First-principles data

We ran r2SCAN+rVV10 with HSE06 band edges on cubic CdO(100) contacted by tetragonal RuO2(100) (remark: this method failed a lab check: a barrier's change between two metals on one substrate) and found that its electron barrier is -0.268 eV and its hole barrier is 1.15 eV.
When the interface between Sn(100) and Sc2O3(110) (bixbyite structure) is calculated with r2SCAN+rVV10 with HSE06 band edges, the electron barrier is 2.00 eV.
We ran r2SCAN+rVV10 with HSE06 band edges on cubic La2Zr2O7(110) contacted by cubic Al(111), fit 2 (remark: this method failed a lab check: a barrier's change between two metals on one substrate) and found that its electron barrier is 1.45 eV and its hole barrier is 4.10 eV.
We ran r2SCAN+rVV10 with HSE06 band edges on the ZrSiTe/ML GaSe junction (remark: this method failed a lab check: a barrier's change between two contacts, against spectra) and found that its electron barrier is 1.54 eV and its hole barrier is 1.45 eV.
We ran r2SCAN+rVV10 with HSE06 band edges on cubic SiC2N4(111) contacted by rhombohedral HgIn(10-14) (remark: this method failed a lab check: a barrier's change between two metals on one substrate) and found that its electron barrier is 2.88 eV and its hole barrier is 2.68 eV.
When cubic ZnRh2O4(111) contacted by cubic Au(111) is calculated with r2SCAN+rVV10 with HSE06 band edges (remark: this method failed a lab check: a barrier's change between two metals on one substrate), the electron barrier is 1.78 eV and the hole barrier is 1.15 eV.
When the Cd(10-10)/ML GaSe junction is calculated with r2SCAN+rVV10 with HSE06 band edges (remark: this method failed a lab check: a barrier's change between two contacts, against spectra), the electron barrier is 0.745 eV and the hole barrier is 2.24 eV.
We ran r2SCAN+rVV10 with HSE06 band edges on tetragonal CuInTe2(110) contacted by hexagonal Pd2Si(11-21) (remark: this method failed a lab check: a barrier's change between two metals on one substrate) and found that its electron barrier is 0.407 eV and its hole barrier is 0.424 eV.
When the ScAs/Ga2AsSb(001) metal-semiconductor junction is calculated with r2SCAN with HSE06 band edges (remark: this method failed a lab check: a barrier's change between two contacts on one III–V crystal; this method failed a lab check: a barrier's change between two nitrides or other such compounds on Si or Ge), the electron barrier is 0.00576 eV and the hole barrier is 0.406 eV.
We ran r2SCAN with HSE06 band edges on Mg on AlAs(110) (remark: this method failed a lab check: a barrier's change between two contacts on one III–V crystal; this method failed a lab check: a barrier's change between two nitrides or other such compounds on Si or Ge) and found that its electron barrier is 0.822 eV and its hole barrier is 1.17 eV.
We ran r2SCAN+rVV10 with HSE06 band edges on Fm-3m Pt(110) on Pnnm RuSb2(110), fit 2 (remark: this method failed a lab check: a barrier's change between two metals on one substrate) and found that its electron barrier is 0.00985 eV and its hole barrier is 0.512 eV.
We ran r2SCAN+rVV10 with HSE06 band edges on cubic FeSi(110) contacted by cubic TiN(100), fit 3 (remark: this method failed a lab check: a barrier's change between two metals on one substrate) and found that its electron barrier is 0.788 eV and its hole barrier is 0.668 eV.
When orthorhombic RuSb2(101) contacted by tetragonal Ti5Si4(001) is calculated with r2SCAN+rVV10 with HSE06 band edges (remark: this method failed a lab check: a barrier's change between two metals on one substrate), the electron barrier is 0.520 eV and the hole barrier is 0.00123 eV.
We ran r2SCAN+rVV10 with HSE06 band edges on cubic ZnGa2O4(111) contacted by hexagonal MoN(11-20), fit 2 (remark: this method failed a lab check: a barrier's change between two metals on one substrate) and found that its electron barrier is 0.795 eV and its hole barrier is 3.62 eV.
We ran r2SCAN with HSE06 band edges on the TiSi2/Ge(111) metal-semiconductor junction and found that its electron barrier is 0.611 eV and its hole barrier is 0.0413 eV.
We ran r2SCAN+rVV10 with HSE06 band edges on tetragonal MgSiAs2(001) contacted by cubic Pt(100) (remark: this method failed a lab check: a barrier's change between two metals on one substrate) and found that its electron barrier is 1.10 eV and its hole barrier is 0.659 eV.
We ran r2SCAN+rVV10 with HSE06 band edges on rhombohedral Sr3P2O8(0001) contacted by cubic Au(111) (remark: this method failed a lab check: a barrier's change between two metals on one substrate) and found that its electron barrier is 5.78 eV and its hole barrier is 1.75 eV.
We ran r2SCAN+rVV10 with HSE06 band edges on hexagonal YSF(10-10) contacted by tetragonal MoSi2(101), fit 2 (remark: this method failed a lab check: a barrier's change between two metals on one substrate) and found that its electron barrier is 1.18 eV and its hole barrier is 2.35 eV.
When orthorhombic BaSiN2(010) contacted by cubic Au(100), fit 2 is calculated with r2SCAN+rVV10 with HSE06 band edges (remark: this method failed a lab check: a barrier's change between two metals on one substrate), the electron barrier is 3.70 eV and the hole barrier is 0.433 eV.
When the interface between Pd(111) and CaZrO3(001) (orthorhombic perovskite structure) is calculated with r2SCAN+rVV10 with HSE06 band edges, the electron barrier is 2.52 eV.
We ran r2SCAN+rVV10 with HSE06 band edges on R-3c Ti2O3(01-12) on Cmcm Gd3NbO7(010) (remark: this method failed a lab check: a barrier's change between two metals on one substrate; 4f levels left out) and found that its electron barrier is 0.678 eV and its hole barrier is 3.58 eV.
When the interface between Mo(110) and Si-terminated La2SiO5(010) (X1 oxyorthosilicate structure) is calculated with r2SCAN+rVV10 with HSE06 band edges, the electron barrier is 1.87 eV.
When P63/mmc Hf2S(10-12) on P21/c ZrO2(11-1) is calculated with r2SCAN+rVV10 with HSE06 band edges (remark: this method failed a lab check: a barrier's change between two metals on one substrate), the electron barrier is 1.12 eV and the hole barrier is 4.08 eV.
We ran r2SCAN+rVV10 with HSE06 band edges on orthorhombic GeSe(001) contacted by cubic TbMg(100), fit 4 (remark: this method failed a lab check: a barrier's change between two metals on one substrate; 4f levels left out) and found that its electron barrier is 0.773 eV and its hole barrier is 0.559 eV.